Calculated properties

formula  system  functional  remark  result
gaseous S2F2  name: disulfur difluoride  CCSD(T)//ωB97X-D3(BJ)  -  ionisation energy (vertical) 10.97 eV; IP_ad 10.30 eV; adiabatic EA 1.32 eV
gaseous Zr(OtBu)  name: (tert-butoxo)zirconium  PBE0-D3(BJ)//ωB97X-D3(BJ)  not checked against measurements  ionisation energy (vertical) 5.65 eV; IP_ad 5.58 eV; vertical electron affinity (VEA) 0.41 eV; adiabatic EA 0.52 eV; first VDE of the corresponding monoanion 0.64 eV
gaseous Ge(dmamp)2  name: bis(1-dimethylamino-2-methyl-2-propoxo)germanium  ωB97M-V//ωB97X-D3(BJ)  not checked against measurements  ionisation energy (vertical) 7.19 eV; IP_ad 6.39 eV
gaseous SF4Cl  name: chlorotetrafluorosulfur  ωB97M-V//ωB97X-D3(BJ)  not checked against measurements  ionisation energy (vertical) 10.85 eV; vertical electron affinity (VEA) 3.09 eV; first VDE of the corresponding monoanion 4.92 eV
gaseous GeFI  name: fluoroiodogermylene  PBE0-D3(BJ)//ωB97X-D3(BJ)  -  ionisation energy (vertical) 9.69 eV
gaseous SiCp  name: (cyclopentadienyl)silicon  r²SCAN-D4//ωB97X-D3(BJ)  not checked against measurements  ionisation energy (vertical) 6.05 eV; IP_ad 5.11 eV
gaseous MoO2Cl  name: chlorodioxomolybdenum  PBE0-D3(BJ)//ωB97X-D3(BJ)  not checked against measurements  ionisation energy (vertical) 9.68 eV; IP_ad 9.35 eV; vertical electron affinity (VEA) 2.08 eV
gaseous NbF2  name: niobium difluoride  r²SCAN-D4//ωB97X-D3(BJ)  not checked against measurements  ionisation energy (vertical) 8.46 eV; IP_ad 8.28 eV; vertical electron affinity (VEA) 0.69 eV; adiabatic EA 0.71 eV; first VDE of the corresponding monoanion 0.75 eV
gaseous AuBr2  name: gold dibromide  CCSD(T)//ωB97X-D3(BJ)  not checked against measurements  ionisation energy (vertical) 9.95 eV; vertical electron affinity (VEA) 4.35 eV; adiabatic EA 4.43 eV; first VDE of the corresponding monoanion 4.57 eV
gaseous NH2Br  name: bromoamine  CCSD(T)//ωB97X-D3(BJ)  -  ionisation energy (vertical) 10.01 eV
gaseous Al(tBu)2  name: bis(tert-butyl)aluminium  B2GP-PLYP-D3(BJ)//ωB97X-D3(BJ)  not checked against measurements  ionisation energy (vertical) 6.45 eV; vertical electron affinity (VEA) 0.67 eV; adiabatic EA 1.03 eV; first VDE of the corresponding monoanion 1.27 eV
gaseous NF2Br  name: bromodifluoroamine  ωB97M-V//ωB97X-D3(BJ)  -  ionisation energy (vertical) 11.45 eV
gaseous AlH(vinyl)  name: hydrido(vinyl)aluminium  r²SCAN-D4//ωB97X-D3(BJ)  not checked against measurements  ionisation energy (vertical) 7.53 eV; IP_ad 6.78 eV; vertical electron affinity (VEA) 0.65 eV; adiabatic EA 0.92 eV; first VDE of the corresponding monoanion 1.22 eV
gaseous MeCp  name: methylcyclopentadienyl radical  PBE0-D3(BJ)//ωB97X-D3(BJ)  not checked against measurements  ionisation energy (vertical) 7.97 eV; vertical electron affinity (VEA) 1.35 eV; first VDE of the corresponding monoanion 1.75 eV
gaseous SiH(NHMe)  name: hydrido(methylamido)silicon  PBE0-D3(BJ)//ωB97X-D3(BJ)  not checked against measurements  ionisation energy (vertical) 8.52 eV; IP_ad 8.12 eV
gaseous IrMeCl2  name: dichloro(methyl)iridium  r²SCAN-D4//ωB97X-D3(BJ)  not checked against measurements  ionisation energy (vertical) 9.13 eV; vertical electron affinity (VEA) 2.35 eV; adiabatic EA 2.52 eV; first VDE of the corresponding monoanion 2.66 eV
gaseous Si(iBu)F2  name: difluoro(isobutyl)silicon  ωB97M-V//ωB97X-D3(BJ)  not checked against measurements  ionisation energy (vertical) 8.30 eV; IP_ad 6.89 eV; vertical electron affinity (VEA) 1.01 eV; first VDE of the corresponding monoanion 2.29 eV
gaseous c-C3F6  name: hexafluorocyclopropane  r²SCAN-D4//ωB97X-D3(BJ)  this method's mean absolute error is over its lab check's limit  ionisation energy (vertical) 11.50 eV; adiabatic EA 0.56 eV
gaseous NFCl2  name: dichlorofluoroamine  B2GP-PLYP-D3(BJ)//ωB97X-D3(BJ)  -  ionisation energy (vertical) 11.14 eV
gaseous GeOF2  name: difluorooxogermanium  ωB97M-V//ωB97X-D3(BJ)  -  ionisation energy (vertical) 11.87 eV
gaseous WF3(OH)  name: trifluoro(hydroxo)tungsten  CCSD(T)//ωB97X-D3(BJ)  not checked against measurements  ionisation energy (vertical) 9.16 eV; IP_ad 8.40 eV; vertical electron affinity (VEA) 0.83 eV; adiabatic EA 1.59 eV; first VDE of the corresponding monoanion 2.12 eV
gaseous Fe(CO)2(NO)2  name: dicarbonyldinitrosyliron  B2GP-PLYP-D3(BJ)//ωB97X-D3(BJ)  not checked against measurements; an electronic state is unsure  ionisation energy (vertical) 8.50 eV
gaseous GaCl(AsH3)  name: (arsine)chlorogallium  B2GP-PLYP-D3(BJ)//ωB97X-D3(BJ)  not checked against measurements  ionisation energy (vertical) 9.11 eV; IP_ad 8.31 eV; vertical electron affinity (VEA) 0.08 eV; adiabatic EA 0.22 eV; first VDE of the corresponding monoanion 0.37 eV
gaseous YH(vinyl)2  name: hydridodivinylyttrium  PBE0-D3(BJ)//ωB97X-D3(BJ)  not checked against measurements  ionisation energy (vertical) 8.54 eV; adiabatic IP (cation undergoes rearrangement) 5.22 eV; vertical electron affinity (VEA) 0.35 eV; adiabatic EA 0.57 eV; first VDE of the corresponding monoanion 0.74 eV
gaseous Ta(NtBu)F3  name: (tert-butylimido)trifluorotantalum  ωB97M-V//ωB97X-D3(BJ)  not checked against measurements  ionisation energy (vertical) 9.72 eV; IP_ad 9.14 eV; adiabatic EA 0.69 eV; first VDE of the corresponding monoanion 2.08 eV
gaseous MoO2(OMe)  name: methoxodioxomolybdenum  r²SCAN-D4//ωB97X-D3(BJ)  not checked against measurements  ionisation energy (vertical) 8.76 eV; IP_ad 8.47 eV; vertical electron affinity (VEA) 1.34 eV; adiabatic EA 1.58 eV; first VDE of the corresponding monoanion 1.65 eV
gaseous ZnEt(SH)  name: ethyl(sulfanyl)zinc  B2GP-PLYP-D3(BJ)//ωB97X-D3(BJ)  not checked against measurements  ionisation energy (vertical) 9.32 eV; IP_ad 9.01 eV; adiabatic EA 0.04 eV; first VDE of the corresponding monoanion 0.91 eV
gaseous SiMe2(NHMe)  name: dimethyl(methylamido)silicon  B2GP-PLYP-D3(BJ)//ωB97X-D3(BJ)  not checked against measurements  ionisation energy (vertical) 6.55 eV; IP_ad 5.46 eV; vertical electron affinity (VEA) 0.08 eV; adiabatic EA 0.67 eV; first VDE of the corresponding monoanion 1.40 eV
gaseous Ga(O)Me  name: methyloxogallium  r²SCAN-D4//ωB97X-D3(BJ)  not checked against measurements  ionisation energy (vertical) 9.55 eV; IP_ad 9.26 eV; adiabatic EA 0.61 eV; first VDE of the corresponding monoanion 1.48 eV
gaseous TiCl3(OPh)  name: trichloro(phenoxo)titanium  r²SCAN-D4//ωB97X-D3(BJ)  not checked against measurements  ionisation energy (vertical) 8.86 eV; IP_ad 8.44 eV; vertical electron affinity (VEA) 1.47 eV; adiabatic EA 2.10 eV; first VDE of the corresponding monoanion 2.49 eV
gaseous Zr(SH)3  name: tris(sulfanyl)zirconium  ωB97M-V//ωB97X-D3(BJ)  not checked against measurements  ionisation energy (vertical) 7.37 eV; IP_ad 7.05 eV; vertical electron affinity (VEA) 1.20 eV; EA (adiabatic, to the rearranged anion) 3.29 eV; anion VDE (rearranged anion structure) 4.63 eV
gaseous TiCpBr2  name: dibromo(cyclopentadienyl)titanium  ωB97M-V//ωB97X-D3(BJ)  not checked against measurements  ionisation energy (vertical) 7.96 eV; IP_ad 7.85 eV; vertical electron affinity (VEA) 1.41 eV; adiabatic EA 1.78 eV; first VDE of the corresponding monoanion 2.01 eV